Calculated properties

According to r2SCAN+rVV10, Li₂AgAuI₄ (I4̄2m) has a DOS effective mass md* of the conduction band of 0.27 m0, an effective DOS Nc (T = 300 K) of 3.6e+18 per cm³, an energy difference between the first and second conduction bands of 1.72 eV, a hole mass of 1.1 m0, a density of states effective mass of holes of 1.9 m0 and an effective density of states for holes at room temperature of 6.7e+19 per cm³.
According to r2SCAN+rVV10, Tl3TbBi2S6 (C2/m) has a DOS effective mass md* of the conduction band of 0.35 m0, an effective DOS Nc (T = 300 K) of 5.3e+18 per cm³, an energy difference between the first and second conduction bands of 0.95 eV, a hole mass of 0.85 m0, a density of states effective mass of holes of 0.89 m0 and an effective density of states for holes at room temperature of 2.1e+19 per cm³.
At the r2SCAN+rVV10 level, Mg₂Sn₂AsP₃ (C2) shows a DOS effective mass md* of the conduction band of 0.16 m0, an effective DOS Nc (T = 300 K) of 1.5e+18 per cm³, an energy difference between the first and second conduction bands of 0.21 eV, a hole mass of 0.57 m0, a density of states effective mass of holes of 0.74 m0 and an effective density of states for holes at room temperature of 1.6e+19 per cm³.
According to DFT (r2SCAN), CsKRuO₄ (P2₁/m) has a DOS effective mass md* of the conduction band of 19 m0, an effective DOS Nc (T = 300 K) of 2e+21 per cm³, an E(next same-spin CB) − E(lowest CB) of 0.01 eV, a density of states effective mass of holes of 19 m0, an effective density of states for holes at room temperature of 2e+21 per cm³ and an energy offset ΔE to the next same-spin valence band of 0.00 eV.